{"compound": "a-HfO2 (F coverage: 6.7 nm⁻²)", "system": "MoO2Cl2 adsorbed on a full inhibitor layer of butanethiol (bound by BuSH + F* → C4H9S* + HF; 4.2 per nm²), simulation cell cross-section 1.19 nm²", "method": "HSE06-D3(BJ)//r2SCAN+rVV10", "remark": "not checked against measurements; one patch of a glass that a learned potential made; the slab has a lower form", "ΔE_ads for the molecularly adsorbed state (negative = stable) [eV]": -1.19}